RuCeAsO [P4/nmm] was studied in DFT-PBEsol, where its electronic density of states near the Fermi level (within about 0.2 eV) equals 1.236 states/eV per atom, its DOS spin polarization near E$_{F}$ equals 65.17 %, its Hill-averaged shear modulus G$_{H}$ equals 66.38 GPa, its VRH-averaged elastic modulus E equals 168.2 GPa, its C$_{11}$ equals 236.2 GPa and its C$_{12}$ equals 93.21 GPa.

Within DFT (LDA), Fe$_{2}$AgSbTe$_{4}$ [I$\bar{4}$2m] (remark: not the ground state) is found to have an electronic density of states near the Fermi level (within about 0.2 eV) of 1.345 states/eV per atom, a DOS spin polarization near E$_{F}$ of -67.98 % and a maximum site-projected spin moment of 3.102 μ_B.

Within DFT (LDA), the Nb-Mo-Ru compound Nb$_{5}$MoRu$_{4}$ [P4/mmm] is found to have an electronic density of states near the Fermi level (within about 0.2 eV) of 1.131 states/eV per atom.

tetragonal AuZrP₂ [P4/nmm, #129] was studied in AM05, where its electronic density of states near the Fermi level (within about 0.2 eV) equals 0.375 states/eV per atom.

Pd2Si [P63/mmc] (at 20 GPa) was studied in WC, where its electronic density of states near the Fermi level (within about 0.2 eV) equals 0.402 states/eV per atom.

Within DFT-PBEsol, Sn$_{4}$AgAuPtCo [Cm] (keeping the CoNiAuAgSn$_{4}$ lattice) is found to have an electronic density of states near the Fermi level (within about 0.2 eV) of 0.469 states/eV per atom.

the manganese boride Mn$_{2}$B$_{3}$ [Cmcm] (in the ferromagnetic phase) was studied in DFT-HSE06, where its electronic density of states near the Fermi level (within about 0.2 eV) equals 0.194 states/eV per atom, its DOS spin polarization near E$_{F}$ equals 36.83 % and its maximum site-projected spin moment equals 2.861 μ_B.

the Nb-Mo compound NbMo$_{8}$ [I4/mmm] ((001)-plane biaxial strain: -1%) was studied in DFT-HSE06, where its electronic density of states near the Fermi level (within about 0.2 eV) equals 0.412 states/eV per atom.

the Rh-Al compound Rh$_{5}$Al$_{3}$ [Cmmm] was studied in DFT-HSE06, where its electronic density of states near the Fermi level (within about 0.2 eV) equals 0.322 states/eV per atom.

Within mBEEF, the Nb-Al compound Nb$_{4}$Al$_{3}$ [P6/mmm] is found to have an electronic density of states near the Fermi level (within about 0.2 eV) of 0.854 states/eV per atom.

Within mBEEF, the Ce-Ir-Al-Ga compound CeIrAl$_{4}$Ga$_{2}$ [P4/mmm] (keeping the CeIrAl$_{4}$Si$_{2}$ lattice) (remark: doubtful: a missing or small moment may come from starting with too little spin, or none) is found to have an electronic density of states near the Fermi level (within about 0.2 eV) of 0.688 states/eV per atom.

Within DFT-r2SCAN, the Ta-Ir-Al compound TaIr$_{3}$Al$_{2}$ [P4/mmm] (at 5 GPa) is found to have an electronic density of states near the Fermi level (within about 0.2 eV) of 0.249 states/eV per atom, a Hill-averaged shear modulus G$_{H}$ of 156.5 GPa, a VRH-averaged elastic modulus E of 398.1 GPa, a C$_{11}$ of 516.8 GPa, a C$_{12}$ of 160.0 GPa and a C$_{13}$ of 200.2 GPa.

Within DFT (LDA), the Pu-In compound PuIn$_{2}$ [Fd$\bar{3}$m] (remark: doubtful: the average over energy may be far from the value at the Fermi level itself, and can even change the other way) is found to have an electronic density of states near the Fermi level (within about 0.2 eV) of 2.513 states/eV per atom.

Within DFT-r2SCAN, Ir$_{4}$La$_{2}$GeSi$_{3}$ [P$\bar{4}$m2] ((001)-plane biaxial strain: -2.4%) (remark: doubtful) is found to have an electronic density of states near the Fermi level (within about 0.2 eV) of 0.542 states/eV per atom.

Within mTASK, Ag2CuAlSe4 [I-4] is found to have an electronic density of states near the Fermi level (within about 0.2 eV) of 0.757 states/eV per atom.

the Pd-Au-Ag-In compound Pd$_{3}$Au$_{2}$AgIn$_{2}$ [R3m] was studied in DFT-PBEsol, where its electronic density of states near the Fermi level (within about 0.2 eV) equals 0.351 states/eV per atom.

delta-Al3Ni2 [P-3m1] was studied in WC, where its electronic density of states near the Fermi level (within about 0.2 eV) equals 0.260 states/eV per atom.

A15 Nb$_{3}$Si ((111)-plane biaxial strain: -1.2%) was studied in DFT (LDA), where its electronic density of states near the Fermi level (within about 0.2 eV) equals 1.241 states/eV per atom, its strain energy equals 4.622 meV/atom and its average of the two in-plane principal stresses (tension taken as positive) equals -3.939 GPa.

In experiments on UGeTe (I4/mmm), the ordered moment is 1.5 μB (UGeTe type, for U). Within DFT-HSE06, UGeTe [I4/mmm] is found to have an electronic density of states near the Fermi level (within about 0.2 eV) of 0.160 states/eV per atom, a DOS spin polarization near E$_{F}$ of 47.47 % and a maximum site-projected spin moment of 1.970 μ_B.

Within BEEF-vdW, the gold copper indium silicide AuCuIn$_{2}$Si$_{4}$ [P3m1] (remark: doubtful) is found to have an electronic density of states near the Fermi level (within about 0.2 eV) of 0.483 states/eV per atom.

Within optPBE-vdW, the cobalt iridium germanide CoIr$_{2}$Ge$_{4}$ [C2/m] is found to have an electronic density of states near the Fermi level (within about 0.2 eV) of 0.394 states/eV per atom, a DOS spin polarization near E$_{F}$ of -10.82 % and a maximum site-projected spin moment of 0.435 μ_B.

the Ag-Co compound Ag$_{4}$Co [Ibam] was studied in DFT-r2SCAN, where its electronic density of states near the Fermi level (within about 0.2 eV) equals 0.619 states/eV per atom, its DOS spin polarization near E$_{F}$ equals -54.56 % and its maximum site-projected spin moment equals 1.915 μ_B.

Within DFT-HSE06, the Fe-Ir-Ni compound FeIrNi$_{6}$ [P4/mmm] is found to have an electronic density of states near the Fermi level (within about 0.2 eV) of 0.369 states/eV per atom, a DOS spin polarization near E$_{F}$ of -59.67 % and a maximum site-projected spin moment of 3.543 μ_B.

Within OFR2, the Mo-Ru-Ni compound MoRu$_{2}$Ni [P4/mmm] (+1.6% axial strain in the [100] direction) is found to have an electronic density of states near the Fermi level (within about 0.2 eV) of 0.674 states/eV per atom and an avg. Fermi velocity v$_{F}$ of 4.525 10⁵ m/s.